Computed values

Q: What does DFT (r2SCAN) give for Zn2Ru2LaB (P4/mmm, tetragonal)?
A: The absolute value of eQV_zz/h at the ruthenium nucleus is 142 MHz, the position of the highest-frequency peak in the ruthenium NQR spectrum is 40.7 MHz, the zinc electric field gradient (V_zz) is -2.49 ×10²¹ V/m², the η of the EFG at Zn is 0.00, the absolute value of eQV_zz/h at the zinc nucleus is 7.35 MHz and the position of the highest-frequency peak in the zinc NQR spectrum is 2.21 MHz.

Task: estimate the DFT (r2SCAN) result for NbTa2B2 (P4/mbm, tetragonal).
Answer: absolute value of eQV_zz/h at the niobium nucleus 12.9 MHz, position of the highest-frequency peak in the niobium NQR spectrum 2.16 MHz, boron electric field gradient (V_zz) -0.24 ×10²¹ V/m², η of the EFG at B 0.20, absolute value of eQV_zz/h at the boron nucleus 0.233 MHz and position of the highest-frequency peak in the boron NQR spectrum 0.117 MHz

Q: What does r2SCAN+rVV10 give for Ga2EuSe2S2 (Cccm, orthorhombic)?
A: The absolute value of eQV_zz/h at the sulfur nucleus is 14.9 MHz and the position of the highest-frequency peak in the sulfur NQR spectrum is 7.88 MHz.

Task: estimate the DFT (r2SCAN) result for TaMgBiO5 (Pbca, orthorhombic).
Answer: absolute value of eQV_zz/h at the magnesium nucleus 6.94 MHz, position of the highest-frequency peak in the magnesium NQR spectrum 2.02 MHz, tantalum electric field gradient (V_zz) -11.5 ×10²¹ V/m², η of the EFG at Ta 0.75, absolute value of eQV_zz/h at the tantalum nucleus 883 MHz and position of the highest-frequency peak in the tantalum NQR spectrum 178 MHz

Task: estimate the DFT (r2SCAN) result for CuNi2Mg3 (Cmmm, orthorhombic).
Answer: absolute value of eQV_zz/h at the copper nucleus 8.71 MHz and position of the highest-frequency peak in the copper NQR spectrum 4.36 MHz

Q: What does DFT (r2SCAN) give for Mg14MnAl (Amm2)?
A: The absolute value of eQV_zz/h at the aluminum nucleus is 1.30 MHz and the position of the highest-frequency peak in the aluminum NQR spectrum is 0.381 MHz.

Task: estimate the DFT (r2SCAN) result for MgAu5In2 (I4/mmm).
Answer: absolute value of eQV_zz/h at the indium nucleus 21.4 MHz and position of the highest-frequency peak in the indium NQR spectrum 3.57 MHz

Q: What does DFT (r2SCAN) give for InY3O (C2/c, monoclinic)?
A: The absolute value of eQV_zz/h at the oxygen nucleus is 2.26 MHz and the position of the highest-frequency peak in the oxygen NQR spectrum is 0.671 MHz.